Computed values

* Ti4AuInC2 [#187], Pb-on-In substitution (Pb_In), on 1 of 4 sublattice sites: r2SCAN-L mean density of states in a window of roughly ±0.4 eV centred on EF 0.595 states/eV per atom
* Ca2IrRhGe4 [#38], Bi-on-Ge substitution (Bi_Ge) (next to 1 Ge, 2 Ir and 1 Rh), on 1 of 16 sublattice sites: HSEsol mean density of states in a window of roughly ±0.4 eV centred on EF 0.343 states/eV per atom
* AgCu2Al4 [#166], neutral missing Cu atom (v_Cu), 28-atom supercell: HSE06 hybrid DFT mean density of states in a window of roughly ±0.4 eV centred on EF 0.253 states/eV per atom
* NbRh [#123], Ta-on-Nb substitution (Ta_Nb), on 1 of 16 sublattice sites: GGA-PBEsol mean density of states in a window of roughly ±0.4 eV centred on EF 0.847 states/eV per atom